Crystal; Space group; Case; Method; Remark; Result
copper (Cu); Fm-3m, No. 225; Ni replacing Cu at the peak of the γ-surface path for a 1/2[1-10] displacement on (110); r²SCAN; not checked against measurements; "segregation energy at the site closest to the fault plane (negative = bound) 0.089 eV; ΔE_seg (most favorable site near the fault, negative = segregation favored) -0.001 eV"
amorphous InGaZnO4 generated with a cooling rate of 270 K/ps; -; "H atom (neighbours In at 1.78 Å (which has 5 O), Zn at 1.89 Å (3 O); nearest O at 2.53 and 2.66 Å) at an O vacancy holding two H (charge 0; as two H on metals; the missing O was bonded to 2 In and 1 Ga; nearest metals Ga at 1.8 Å, In at 2.3 Å, Zn at 2.8 Å, In at 2.9 Å and Zn at 3.5 Å)"; LAK on r²SCAN geometries; "such values missed their lab check, which had only other elements; a learned potential made the glass; includes a lasting rearrangement of the glass"; "nuclear quadrupole coupling constant C_Q of ²H 0.064 MHz; asymmetry parameter η of the electric field gradient tensor 0.12"
Na–Cs pair (neutral atoms, isolated); -; lowest electronic state located, positive if the negative end points away from Cs; scalar-relativistic r²SCAN; -; dipole at 3.25 Å internuclear separation 4.60 D
polar orthorhombic (Pca21) Hf0.5Zr0.5O2 with Y on 6.25% of the cation sites and compensating vacancies on 1.56% of the O sites; -; (111) film at -3% biaxial strain, one quasi-random Hf15Zr15Y2O63 cell, single domain, axis 1 the long one and 3 along the polarization as counted from fluorite; r²SCAN+rVV10; not checked against measurements; "piezoelectric stress constant e33 -2.34 C/m2; piezoelectric stress constant e31 -0.53 C/m2; piezoelectric stress constant e32 -1.96 C/m2; piezoelectric stress constant e15 0.01 C/m2; piezoelectric stress constant e24 0.85 C/m2"
freestanding (111)-oriented monoclinic ZrO2 (P21/c) thin film with a thickness of 2 cation layers; -; relaxed in-plane lattice parameters, as-cut surface areas, clean surfaces; r²SCAN+rVV10; "not checked against measurements; the film left that phase as it relaxed, and what it became depends on the search"; effective coordination number (ECN) in cation layer 1 from the surface, top and bottom averaged 6.9
polar o-phase (Pca21) HfO2 containing uncompensated O vacancies at a site concentration of 3.12%; -; Hf32O62 cell at its equilibrium lattice parameters; PBEsol; not checked against measurements; "mean strain-clamped static permittivity, electronic plus ionic 22.5; mean optical dielectric constant 5.54; static relative permittivity εr along the long axis a at constant strain 20.4; clamped static relative permittivity along b 24.9; εc at fixed strain (static, polar axis) 22.4"
Ir(CH2CHCH2)(CO)3 + O → Ir(CH2CCH2)(CO)3 + OH reaction with all species adsorbed on Ir(111); -; -; optB88-vdW//rev-vdW-DF2; "this method puts whole depositions too far uphill; a bond is so stretched that an adsorbate may be little more than its pieces; a ligand is bound by another atom than usual"; reaction energy with each species adsorbed separately 0.00 eV
fifth transition state in the aqueous cleavage of the Si-N bond of Si(OSiH3)(NH2)2-NHSiH3 (a cluster model of silicon oxynitride) by water (helped by H3PO4); -; "3 further explicit waters, etchant at 1 mol/L, associative path; at this point: Si-O breaks"; B3LYP-D4/C-PCM; -; "Si-N bond distance (bond to the leaving group) 1.726 Å; imaginary frequency magnitude 33 cm-1"
half-Heusler ZrNiBi; -; DFT-r2SCAN optimised crystal structure; r²SCAN + SOC + Boltzmann transport with a constant relaxation time; the same calculation in r2SCAN missed its lab check on Hall coefficients for a constant mean free path; ordinary Hall effect (OHE) coefficient at 295 K (weak field, negative for electrons) -2.92 ×10⁻¹⁰ m³/C
Ta; Im-3m; jump of one solute Pd atom into a neighboring Ta vacancy, 2.86 Å jump with fractional vector 0.5, 0.5, 0.5; r²SCAN; not checked against measurements; forward hop barrier 1.14 eV
gas-phase dissociative electron attachment e⁻ + GeH3(OMe) → GeH2(OMe) + H⁻; -; -; ωB97M-V//ωB97X-D3(BJ); not checked against measurements; thermochemical onset at 0 K 2.71 eV
amorphous HfO2 with 6.7×10¹⁴ OH/cm²; -; "reaction O-H* + HfCl4 → O-HfCl3* + HCl at a full inhibitor layer of bis(dimethylamino)dimethylsilane (bound by SiMe2(NMe2)2 + H* → SiC4H12N* + C2H7N; 1.7 per nm²), 10 Pa gas pressure, 1.19 nm² cell"; transition-state theory on rev-vdW-DF2//r²SCAN+rVV10; "not checked against measurements; one patch of a glass that a learned potential made; other bonds change too; with estimated vibrations"; "log10 of the net rate per site in s⁻¹ at 150 °C, ignoring competing reactions -4.0; log10 of the net rate per site in s⁻¹ at 250 °C, ignoring competing reactions -0.7; log10 of the net rate per site in s⁻¹ at 350 °C, ignoring competing reactions 1.3"
(0001)-oriented wurtzite-phase ZnO, surface-hydroxylated to 5.6 bridging OH groups/nm²; -; "C atom (in C2H6In; bonded to 3 H and In; one of 2 alike) of reacted InMe3 (split into C2H6In (on O) and CH3 (on Zn)), at a coverage of 0.92/nm²"; r²SCAN ΔSCF on r²SCAN+rVV10 geometries; "its lab check passed, but had no case like this; the slab has an unscreened polarization field; the slab's own field lowers the top's lines by roughly 0.2 eV against the substrate's; other products may be lower"; C 1s core ionization energy (relative to the vacuum level of the surface with no adsorbate, calibrated using one experimental peak) 286.87 eV
HF-modified hydroxylated α-quartz SiO2(0001), starting from 9.7 geminal silanols per nm² and adsorbing 2.8 HF per nm²; -; removal of one surface atom as H2O(g), cell area 1.44 nm²; RPBE//r²SCAN+rVV10; "not checked against measurements; an upper bound"; ΔE_rem (minimum over sites found, any ligands supplied by the surface) 0.28 eV
partially I-substituted Si(100)-(2×1):H (one H per dimer atom, 1.7 H nm⁻² exchanged for I); -; removal of one surface atom as SiI(g), cell area 1.18 nm²; RPBE//r²SCAN+rVV10; "not checked against measurements; an upper bound"; ΔE_rem (minimum over sites found, any ligands supplied by the surface) 5.29 eV
a-Si3N4 (NH2 areal density = 4.3 nm⁻², NH areal density = 4.3 nm⁻²); -; etch step (*N)3Si(NH2) + HF(g) → (*N)2SiF(NH2) + *NH (HF breaking the Si-N back bond), Si center with Si-N distances of 1.72, 1.75, 1.77 and 1.77 Å before reaction, 1.77 Å bond cleaved, 1.16 nm² simulation cell; r²SCAN+rVV10; "this method missed its lab check on barriers; a higher saddle may lie on the way; its edge-sharing tetrahedra may be unusually reactive; one patch of a glass that a learned potential made; one site of one small amorphous model; the saddle covers only a later part of the step; the saddle covers only part of the step; the surface is metastable, as it has a lower form"; activation energy of the reverse reaction 2.12 eV
polar orthorhombic ZrO2 containing Sn on 6.25% of cation sites and uncompensated V_O on 1.56% of O sites; -; stress-free, Zr30Sn2O63 SQS supercell, one configuration; r²SCAN+rVV10; not checked against measurements; "lattice constant a 5.284 Å; unit-cell parameter b 5.051 Å; c 5.093 Å"
symmetric Σ9(221) grain boundary with tilt axis [1-10] in FCC Rh; -; -; r²SCAN; -; d_min(Rh-Rh) 2.49 Å
wz-GaN:Mg,Ge with 25% Mg and 25% Ge as percentages of all cation sites; -; stress-free, Ga24Mg12Ge12N48 SQS supercell, one configuration; r²SCAN+rVV10; -; "mean in-plane Born effective charge of N (plane normal to c) -2.56 e; mean transverse (Born) effective charge Z*T of N for displacement and polarization along c -2.68 e"
H-precovered Si(001)-(2×1), reaction site excepted, with one C atom in the subsurface directly under the site; -; reaction Ge2H6(g) → GeH3* + GeH3* (dissociative adsorption) at the two atoms of one dimer (bare Si and bare Si), surface supercell of 2.36 nm²; r²SCAN+rVV10; -; "TS bond distance Ge-Si, shorter of the two bonds formed in the reaction 2.68 Å; distance between Ge and Si at the transition state, the longer of two bonds the reaction forms 3.17 Å; TS bond length of the Ge–Ge bond that is cleaved 2.66 Å; νi(TS), lower bound 121 cm-1"
gas-phase reaction ZrCl2(OH)2 → ZrCl(OH)2 + Cl; -; -; r²SCAN-D4//PBE0-D3(BJ); not checked against measurements; DH_298 (bond dissociation enthalpy) 492.4 kJ mol⁻¹
amorphous In-Zn-O with In:Zn = 1:5; -; "O atom (bonded to 1 In and 3 Zn; 1.83 Å from the defect) at interstitial H (charge -1; as a hydroxyl; nearest metals Zn at 2.3 Å, Zn at 2.4 Å, Zn at 2.4 Å, Zn at 2.5 Å and In at 2.8 Å)"; r²SCAN; "not checked against measurements; a learned potential made the glass; it may ionize in a larger cell; metals trap two of the electrons, and in HSE06 such forms are almost never as stable as charge +1; without the cell's charged background, about 0.2 eV higher per unit of positive charge; with the core hole its sign may differ"; "initial-state ΔBE(O 1s) vs. the O mean in the defect-free film 0.79 eV; defect-induced initial-state shift in the O 1s binding energy of the same atom 0.01 eV"
clean RuAl(110); -; "surface Ru atom (bonded to 6 Al and 4 Ru, and to Cl of the adsorbate; 0.1 Å above the adsorbate-free surface's top heavy atom; one of 2 alike) beside reacted AlCl3 (split into AlCl2 (on Ru) and Cl (on Al and Ru)), at a coverage of 1.00/nm²"; r²SCAN+rVV10; other products may be lower; "shortest Ru–Al bond length 2.52 Å; longest Ru-Al bond distance 2.68 Å; minimum Ru–Ru bond length 2.91 Å; longest Ru–Ru bond 3.04 Å; surface–adsorbate Ru–Cl bond length 2.49 Å"
near-interface oxygen vacancy in a-SiO2/a-InGaZnO4; -; 2.2 Å into the amorphous InGaZnO4 from interface 2, total charge 0, reaction: the O vacancy + H2 → 2 H on its cations; r²SCAN; "one path at one site in one model; an end point may not be fully relaxed; not checked against measurements"; Ea,fwd 0.86 eV